IrSrNaH₆ (P3m1, no. 156) by GGA-PBEsol → mean electron effective mass 0.90 m_e